{"formula": "Mg2Cd3S5", "sg": "R-3m", "case": "(11-20) surface, 5.6 Å film", "xc": "GGA-PBEsol", "remark": "doubtful", "E_vac − EF [eV]": 4.69}
{"formula": "C15 TiCo2", "case": "Au replacing Co, on 1 of 16 sublattice sites", "xc": "vdW-DF2", "remark": "doubtful", "net spin magnetization integrated over the cell [μ_B]": 0.154}
{"formula": "MgZn3W4N8", "sg": "C2/m, monoclinic", "xc": "r²SCAN", "average distance d_avg from Mg to the 6 nearest atoms [Å]": 2.164, "average distance d_avg from Zn to the 6 nearest atoms [Å]": 2.179}
{"formula": "GaAl2P3", "sg": "P63mc", "xc": "MVS", "computed largest gap near EF [eV]": 2.171, "computed E_gap (HOMO-LUMO) [eV]": 2.171}
{"formula": "InAu", "sg": "Pm-3m, cubic", "observed": "InAu (phase not stated): band gap 0 eV (a metal, no gap)", "xc": "GW (G0W0 from PBEsol)", "computed bandgap [eV]": 0.00}
{"formula": "(0 1 0)-oriented BaMgF4 surface", "sg": "Cmc21, orthorhombic", "case": "film thickness 14.6 Å", "xc": "HSE", "surface energy per unit area [J m⁻²]": 0.31}
{"formula": "delta-Cr", "case": "substitutional Li impurity (14-fold site), on 1 of 32 sublattice sites", "xc": "GGA-PBEsol", "substitution energy [eV]": 2.18}
{"formula": "B2 RuAl", "case": "vanadium replacing Ru, on 1 of 16 sublattice sites", "xc": "LDA", "remark": "doubtful: it includes the strain energy of another functional's geometry", "substitution energy [eV]": 0.68}